crystal, symmetry, method, result
Sc2CoFeO6, R3, PET-OMat-S (machine-learned potential), atomic volume 10.7 Å^3/atom
MoWO6, P4mm, PBE, lowest zone-centre optic mode frequency (negative when imaginary) -365.2 cm^-1